Compound & Theory & Al-H bond length in the transition state (breaking bond) [Å] & ν_imag of the transition state (magnitude, slab frozen) [cm^-1] & Bader charge on the adsorbate in the transition state (net) [e] & ZPE difference between transition state and initial state [eV] \\
\hline
cleavage of hydrogen from surface-bound AlH₂Cl, with AlHCl and H both staying adsorbed, on θ-CuAl₂(001) terminated by aluminum & rev-vdW-DF2 & 2.34 & 118 & -1.22 & -0.05 \\